DFT results

According to r2SCAN+U+rVV10, VF$_{3}$·3H$_{2}$O (R3m, rhombohedral) has a main component V$_{zz}$ of the EFG tensor at F of 5.71 ×10²¹ V/m² and a (V$_{xx}$ − V$_{yy}$)/V$_{zz}$ at the F site of 0.50. At the r2SCAN level, Y$_{5}$Sc$_{2}$ (C2/c, monoclinic) shows a resistivity–mean free path product along the worst axis of 31.4 ×10⁻¹⁶ Ω m² and a spin polarization P of the electric current of 19 %. According to r2SCAN, CuCmS2 (P21/c) has a maximum spin moment within an atomic sphere of 6.69 Bohr magnetons and an energy difference E$_{non}$-AM − E$_{AM}$ between the most stable non-altermagnetic and altermagnetic orders of -0.9 meV per magnetic atom. According to r2SCAN, NaPtUSe3 (Cmcm) has a maximum spin moment within an atomic sphere of 1.87 Bohr magnetons and an energy difference E$_{non}$-AM − E$_{AM}$ between the most stable non-altermagnetic and altermagnetic orders of -53 meV per magnetic atom. According to r2SCAN, Ba$_{2}$Sr$_{2}$Zn$_{3}$Si$_{5}$ (P$\bar{6}$m2, hexagonal) has an unscreened free-electron (Drude) plasma energy of 3.22 eV, a minimum Drude plasma frequency over polarization directions of 0.17 eV, a lowest plasmon excitation energy of 11.56 eV, a solar absorptance at zero transmittance of 55 %, a visible light transmittance of a 10 nm film of 36 % and a hyperbolic bandwidth of 0.48 eV. According to r2SCAN, NbRuPd (Cmcm, orthorhombic) has a Bader partial charge averaged over Nb sites of 1.29 e, a Bader partial charge averaged over Ru sites of -0.81 e and a Bader partial charge averaged over Pd sites of -0.48 e. According to r2SCAN+U, Ce$_{4}$Mn$_{4}$O$_{11}$ (Pm, monoclinic) has a spacing between the uppermost valence band and the next one of like spin of 0.13 eV and an energy offset to the valence-band maximum of the other spin channel of 0.63 eV. At the r2SCAN+rVV10 level, Na$_{2}$ThSnTe$_{4}$ (P2/m, monoclinic) shows a number of 5s electrons per tellurium atom in filled states of 1.7, a Te 5s-band center vs. VBM (occupied states) of -10.70 eV, a number of 5p electrons per tellurium atom in filled states of 4.6 and a Te 5p-band center vs. VBM (occupied states) of -2.19 eV. According to r2SCAN+rVV10, zinc acetate dihydrate (C$_{4}$H$_{10}$O$_{6}$Zn) (C2/c, monoclinic) has a bulk modulus under hydrostatic loading of 13.5 GPa. At the r2SCAN level, Sr2PtIn6 (P-3m1) shows a resistivity–mean free path product along the worst axis of 18.7 ×10⁻¹⁶ Ω m². At the r2SCAN+U level, lithium chromium pyrophosphate (LiCrP$_{2}$O$_{7}$) (P2$_{1}$, monoclinic) shows an average Bader volume of Li of 3.5 Å^3, an average Bader volume of Cr of 7.7 Å^3, an average Bader volume of P of 2.8 Å^3 and an average Bader volume of O of 15.5 Å^3. At the r2SCAN level, La$_{3}$AgIn$_{3}$Ge$_{2}$ (P$\bar{6}$2m, hexagonal) shows an imaginary part of the dielectric constant due to interband transitions at 3 eV of 16 and an imaginary part of the dielectric constant due to interband transitions at 5 eV of 6.6. According to r2SCAN, K$_{3}$TcH$_{8}$ (I$\bar{4}$2m, tetragonal) has an electron DOS effective mass of 1.5 m_e, an effective density of states for electrons at room temperature of 4.6e+19 cm^-3, a gap to the next-higher conduction band of 1.09 eV, an effective hole mass of 14 m_e, a hole DOS effective mass of 20 m_e and a VB effective density of states at room temperature of 2.3e+21 cm^-3. According to r2SCAN, CaNiPd (Imma) has an unscreened free-electron (Drude) plasma energy of 3.46 eV, a minimum Drude plasma frequency over polarization directions of 3.32 eV, a lowest plasmon excitation energy of 8.66 eV, a localised surface plasmon Q factor (−ε$_{1}$/ε$_{2}$) for 633 nm light of 0.39, a solar absorptance at zero transmittance of 40 % and a visible light transmittance of a 10 nm film of 30 %. At the r2SCAN shifted to the HSE06 gap level, EuAl$_{2}$O(BO$_{3}$)$_{2}$ (R32, rhombohedral) shows a n$_{⊥c}$ (λ = 589 nm) of 1.58 and a n (E ∥ c, λ = 589 nm) of 1.53. At the r2SCAN+rVV10 level, RbMgPuCl6 (P-31c) shows an E$_{f}$ of -2.35 eV atom⁻¹.